{"compound": "complexation reaction [RuO(OH)₄] + C₂H₅NO₂ ⇌ [RuO₃(C₂H₅NO₂)(H₂O)] + H₂O in aqueous medium", "system": "ligand, in any protonation state: glycinate", "method": "ωB97M-V/SMD//B3LYP-D4 with no outer waters", "remark": "not checked against measurements, and ωB97M-V/SMD's mean absolute error on binding constants is 9.3 log units", "log10 equilibrium constant (25 °C)": -0.3, "standard Gibbs free energy of reaction at 25 °C [kJ mol⁻¹]": 1.4}